Computed values

[r2SCAN] ordered AlP₀.₈Sb₀.₂ (I4̄m2): theoretical lowest direct bandgap = 1.240 eV
[HSEsol] KLa₂NbO₆ (C2/m), +2% biaxial strain parallel to (001): theoretical lowest direct bandgap = 5.264 eV, energy relative to the unstrained structure = 7.779 meV/atom, average in-plane stress (tensile positive) = 3.924 GPa
[HSE06] ordered Ba₀.₇₅Ca₀.₂₅O (Cmmm): theoretical lowest direct bandgap = 3.191 eV
[r2SCANh] Ga2S2Se (Imm2): theoretical lowest direct bandgap = 1.861 eV
[DD-r2SCANH] Mg₂TiGeO₆ (C2/m), using the Mg₂SiGeO₆ cell parameters: theoretical lowest direct bandgap = 4.731 eV
[rVV10] InGaSSe (Cm): theoretical lowest direct bandgap = 0.347 eV
[PBEsol] galena (PbS) (Fm-3m), -1% biaxial strain in the (111) plane (remark: doubtful: the gap is so narrow that the bands may be crossed or inverted): theoretical lowest direct bandgap = 0.142 eV; vs expt.: unstrained PbS (rocksalt, Fm-3m): smallest direct gap = 0.41 eV (300 K)
[GW (G0W0@HSE06)] Li₂BiSbSe₄ (P2/m): theoretical lowest direct bandgap = 1.497 eV
[HSE06] Al7NAs6 (R3): theoretical lowest direct bandgap = 2.210 eV
[HSE06] AlGa₂PO₇ (Cm): theoretical lowest direct bandgap = 6.049 eV
[LDA] rhombohedral BaTiO₃, +2.4% biaxial strain parallel to (0001): theoretical lowest direct bandgap = 3.052 eV; vs expt.: unstrained BaTiO3 (tetragonal, P4mm): smallest direct gap = 3.05 eV (single crystal, 298 K, from k^2 extrapolation, optical absorption edge)
[vdW-DF-cx] KGeH₃ (R3m): theoretical lowest direct bandgap = 1.835 eV